Simulation summary

harmonic transition-state theory on optB88-vdW//rev-vdW-DF2 predicts that the NH3* + Br* → NH2* + HBr* step on C54-structured TiSi2(131) with Si/Ti termination, Miller indices referred to axes a < b < c (remark: the same calculation in rev-vdW-DF2 missed its lab check on barriers) has a log10 of the forward rate constant in s⁻¹ at 200 °C, per site at unit coverages of -10.8, a log10 of the forward rate constant in s⁻¹ at 300 °C, per site at unit coverages of -6.9, a log10 of the forward rate constant in s⁻¹ at 400 °C, per site at unit coverages of -4.2 and a log10 kb (s⁻¹ per site, unit coverages) at 300 °C of 8.6.

PBEsol on r2SCAN geometries gives an interstitial Sc impurity in carbon-doped silicon oxide (SiCOH) with 2 CH3 per 3 Si (charge state +1, EF at midgap, averaged over the lowest-energy site of each cell) (remark: not checked against measurements; the glass is a bond-switching model) an insertion energy relative to bulk Sc of -0.32 eV and a solution energy relative to a free scandium atom of -4.86 eV.

HSE06-D3(BJ)//r2SCAN+rVV10 gives the etch step F2(g) → F (on a further Si) + F (on the site's neighbour Si), with the surface's P-Si and Si-Si parted (the first reaction of F2 near the Si-Si back bond of (*Si)2(*SiF)SiF; doped with P; P in place of a subsurface Si, two bonds from the site) on Si(100)-(2×1), with one F on each dimer atom (1.18 nm² cell) (remark: a state is metallic, and so sensitive to the k-mesh; its electronic state is in doubt; its k-points omit Γ, so the gap may be too wide) a calculated pre-reaction bandgap of the thin slab with surface states of 0.00 eV.

ωB97M-V//ωB97X-D3(BJ) predicts that the reactant complex of the gas-phase protolysis NbH3Cp2 + HCl → NbH3CpCl + CpH (singlet) (remark: not checked against measurements) has an enthalpy relative to the separated reactants at 298 K of -27.1 kJ mol⁻¹.

r2SCAN ΔSCF on r2SCAN+rVV10 geometries gives a surface O atom (bonded to 2 Si, and to Sn of the adsorbate; 0.7 Å below the adsorbate-free surface's top heavy atom) beside intact adsorbed Sn(NMe2)4 on dehydrated amorphous SiO2 with strained, exposed Si sites and 1.4 free OH/nm² (surface coverage 0.69 nm⁻²) (remark: its lab check passed, but had no case like this; one small patch, and a learned potential made the glass; the surface is metastable, as it has a lower form) an O 1s core ionization energy (relative to the vacuum level of the surface with no adsorbate, calibrated using one experimental peak) of 537.12 eV, an O 1s binding energy shift relative to the substrate peak of -1.05 eV, an initial-state component of the O 1s binding energy shift with respect to the substrate line of -0.06 eV and an O 1s XPS shift due to final-state effects, measured from the substrate's own peak of -0.99 eV.

HSE06 on r2SCAN geometries gives an O atom (bonded to 1 In and 3 Zn; 3.30 Å from the defect) at an O vacancy holding one H (charge -1; as H on metal; the missing O was bonded to 1 In, 1 Ga and 2 Zn; nearest metals In at 1.7 Å, Zn at 2.1 Å, Zn at 2.2 Å, Ga at 2.6 Å and Ga at 3.5 Å) in amorphous phase of In-Ga-Zn-O with 1:1:2 cation stoichiometry (remark: such values missed their lab check; a learned potential made the glass; metals trap two of the electrons, and in HSE06 such forms are almost never as stable as charge +1) a ¹⁷O quadrupolar coupling constant C_Q of -3.68 MHz.

DFT-LDA predicts that Ca-alloyed rock-salt BaO containing 4 Ca in place of Ba per 16 formula units (a single unstressed quasi-random cell) (remark: not checked against measurements) has an energy of mixing from 0.75 NaCl-type BaO + 0.25 NaCl-type CaO of 139.6 meV per formula unit.

HSE06 hybrid DFT predicts that S migration by the interstitial mechanism in wurtzite ZnO (space group P63mc) (path: the lowest for long-range travel, charge 0) (remark: not checked against measurements) has an activation barrier for hopping of 0.86 eV.

rev-vdW-DF2 gives the surface reaction Hf(NH3)I4(ads) → Hf(NH2)(HI)I3(ads) on HfN(100) with Hf/N termination a dTS(N-H), breaking bond of 1.61 Å, a length of the forming I-H bond in the transition state of 1.78 Å, a ν_imag of the transition state (magnitude, slab frozen) of 181 cm^-1, a net Bader charge of the adsorbate at the transition state of -0.83 e and an E_ZPE(TS) − E_ZPE(IS) of -0.19 eV.

r2SCAN+rVV10 gives the etch step XeF2(g) → 2 F (each on 1 Ti) + Xe (near the surface, with no covalent bond to it) (XeF2 breaking its Xe-F bond) on bare TiN(100) (1.16 nm² cell) a zero-point energy correction to the reaction energy, from separated reactants to product of 0.02 eV.

r2SCAN on HSE06 geometries gives Mo_Ga in wurtzite gallium nitride (space group #186) (charge +1, spin 1, about C3v symmetry, nucleus: N with 1 Mo at 1.97 Å and 3 Ga at 1.98 to 1.99 Å, 1.97 Å from the atom with the most spin, mean of 3 alike) (remark: in a test radical the isotropic part was over 25% off the all-electron value) a ¹⁴N Fermi contact hyperfine constant of -0.52 MHz and a ¹⁴N anisotropic hyperfine constant b (A∥ = a + 2b) of -0.76 MHz.

r2SCAN+rVV10 predicts that an MFM capacitor of tetragonal (P4mm) PbZr0.5Ti0.5O3 (001) with its Ir-terminated IrAl(001) top and bottom electrodes shorted (16 cation planes thick, ending in (Zr,Ti)O2 below and PbO above, ordered alloy, CsCl-type IrAl strained to fit the film, abrupt single-domain model, polarized toward the top interface) (remark: not checked against measurements; the electrode is strained by up to 5.7%) has an out-of-plane polarization at the film center normalized to the bulk value of 100 %.